DFT results

With r²SCAN, we obtain for F5 In1 K2 [P4/mmm] a softest optical mode frequency at q = 0 (negative if unstable) of -66.44 cm-1, a mean electronic dielectric constant ε$_{∞}$ of 1.870, a long-wavelength refractive index n$_{∞}$ averaged over polarisation directions of 1.367 and a n$_{e}$ − n$_{o}$ of 0.027.

Calculations on Mg4 O5 Zn1 [I4/m] (ε$_{biax}$ = +1% in the (100) plane) with rigid-ion Morse (force field) yield a strain energy per atom of 1.898 meV per atom and a mean biaxial stress (tension positive) of 3.152 GPa.

Calculations on Bi1 Ga3 Se4 Te2 [Cm] (at the lattice parameters of BiSb$_{3}$Se$_{4}$Te$_{2}$) with r2SCAN0 yield a calculated min. direct gap of 1.308 eV.

With HISS, we obtain for Ag3PoF [Pm-3m] a calculated E$_{gap}$ of 0.00 eV.

With DD-r2SCANH, we obtain for B1 Be2 F2 Fr1 O3 [R32] a calculated E$_{gap}$ of 9.95 eV.

With HSE06+D3(BJ), we obtain for HfPt4Se9Te [P3m1] (+0.8% biaxial strain in the (0001) plane) an electronic density of states near the Fermi level (within about 0.4 eV) of 0.151 states/eV per atom, a strain energy per atom of 1.508 meV per atom and a mean biaxial stress (tension positive) of 1.521 GPa.

With PET-OMAD-S (machine-learned potential), we obtain for Pd1 Rh1 Zn2 [P4/mmm] a softest optical mode frequency at q = 0 (negative if unstable) of 82.30 cm-1.

With rev-vdW-DF2, we obtain for scandium sesquitelluride [C2/c] (under 4 GPa pressure) an electronic density of states near the Fermi level (within about 0.2 eV) of 0.089 states/eV per atom.

Calculations on Cd1 Te4 Zn3 [R3m] (+4.5% uniaxial deformation along [11-20], cell otherwise fixed) with GW (G₀W₀@r2SCAN) yield a calculated E$_{gap}$ of 1.89 eV.

Calculations on C2 Sc3 [C2/m] with HSE yield an atomic volume of 16.7 Å³/atom.

With r²SCAN, we obtain for Al2 O5 Zr1 [Cmcm] (ε$_{biax}$ = +0.5% in the (001) plane) a calculated min. direct gap of 5.470 eV.

With rVV10, we obtain for rhombohedral bismuth triselenide [R-3m] (ε_[0001] = -3%, uniaxial) a softest optical mode frequency at q = 0 (negative if unstable) of 41.57 cm-1.

With GGA-PBEsol, we obtain for C2 Mo1 W1 [Amm2] a formation energy of -0.24 eV atom⁻¹.

With GGA-PBEsol, we obtain for Al1 In1 P1 Sb1 [R3m] (ε$_{biax}$ = -3.6% in the (0001) plane) an atomic volume of 25.8 Å³/atom.

Calculations on magnesium metasilicate post-perovskite [Cmcm] (ε_[010] = -1%, uniaxial) with AM05 yield a calculated E$_{gap}$ of 5.04 eV. Measurements on unstrained MgSiO3 (enstatite, Pbca) find a band gap of 8.8 eV (300 K, normal-incidence specular reflectance).

With GGA-PBEsol, we obtain for Ca1 Ni1 P2 Pd1 [I-4m2] a softest optical mode frequency at q = 0 (negative if unstable) of 113.3 cm-1.

With LDA, we obtain for Ca2 Rh1 [Fm-3m] an atomic volume of 25.3 Å³/atom.

Calculations on Au1 Sb1 Sn1 [F-43m] with GGA-PBEsol yield a Hill-averaged Poisson ratio of 0.430, a longitudinal sound velocity v$_{l}$ (polycrystalline) of 3.152 km s⁻¹, a transverse elastic wave velocity in the polycrystal of 1.105 km s⁻¹ and a Debye temperature Θ$_{D}$ from the average sound velocity of 127.2 K.

Calculations on CdHg5S4Te2 [P3m1] with SevenNet-0 (machine-learned potential) yield a formation energy of -0.21 eV atom⁻¹.

Calculations on LiHSe [Cc] (-1.6% uniaxial strain along [001]) with r²SCAN (remark: without LO-TO splitting) yield an ω$_{max}$(Γ) of 2365 cm-1.

With r²SCAN, we obtain for Ba2 Nb1 O6 Zr1 [Fm-3m] (under 6 GPa pressure) an electron-phonon coupling strength λ of 0.178 and a mean free path of electrons at 300 K of 15.80 nm.

With PET-OMAD-S (machine-learned potential), we obtain for Ga5PBi3Sb [R3m] a G$_{VRH}$ of 20.84 GPa, a VRH-averaged elastic modulus E of 54.33 GPa, a stiffness matrix element C11 of 76.38 GPa, a stiffness matrix element C12 of 33.13 GPa, a stiffness matrix element C13 of 26.50 GPa and a stiffness matrix element C33 of 89.86 GPa.

With LDA, we obtain for Ge2 Hf1 Pt1 [P4/nmm] (remark: without LO-TO splitting) an ω$_{max}$(Γ) of 220 cm-1.

Calculations on Fe1 O1 Zr3 [Pm-3m] with r²SCAN (remark: not the ground state) yield an electronic density of states near the Fermi level (within about 0.2 eV) of 0.789 states/eV per atom, a spin polarization around the Fermi energy of -26.84 % and a maximum local spin moment of 3.107 Bohr magnetons.